Calculated properties

Sr3GeO in Imma, neutral Ge interstitial, 30-atom cell
functional: HSE06
calculated energy separation between the highest filled and lowest empty states: 0.000 eV

BaCs₂S₄Th in P2/m
functional: r2SCAN
a-axis length: 7.786 angstrom
b-axis lattice constant: 4.388 angstrom
cell parameter along the c axis: 8.463 angstrom

YNiCu in Pmma
functional: MACE-MPA-0 (machine-learned potential)
Hill-averaged shear modulus G_H: 27.32 GPa
aggregate Young's modulus Y (VRH): 73.99 GPa
VRH Poisson's ratio: 0.354
polycrystalline longitudinal elastic wave velocity v_l: 4.327 km s⁻¹
transverse elastic wave velocity in the polycrystal: 2.055 km s⁻¹
Θ_D (elastic): 262.3 K

Sc8Ta in I4/mmm, (001) surface, 4.5 Å film
functional: PBEsol
calculated electronic band gap: 0.00 eV

ordered Zr₂.₅Ti₀.₅Zn₂ in P4/mmm, neutral vacancy on the Ti sublattice (VTi), 40-atom simulation cell
functional: r²SCAN+SOC
DOS near E_F (about ±0.4 eV): 0.783 states/eV per atom

STa₂ in P4/nmm, 2D sheet, 1 monolayer
functional: HSE06+D3(BJ)
remark: doubtful
work function: 3.67 eV

pentavanadium octasulfide (V₅S₈) in C2/m, substitutional Fe impurity at the vanadium site (Fe_V) (site 1 of 3), substitution level 1/10
functional: PBEsol
DOS near E_F (about ±0.4 eV): 0.665 states/eV per atom
spin polarization near the Fermi level: 9.90 %
M_tot per cell: 1.525 μB
maximum spin magnetic moment on a single atom: 1.274 μB

Cu₂MoPt₉ in P4/mmm, neutral vacancy on the Pt sublattice (VPt) (site 1 of 4), 48-atom host supercell, chemical potentials taken from the elemental phases
functional: PET-MAD-S 1.6 (machine-learned potential)
E_f: 1.36 eV